NdNi4Cu [Cmmm], -0.75% biaxial strain in the (001) plane; DFT (PBEsol) (remark: doubtful: the cells may be in different spin or electronic states, so their differences needn't come from the stated change); shortest Nd–X distance (X in the first shell): 2.746 Å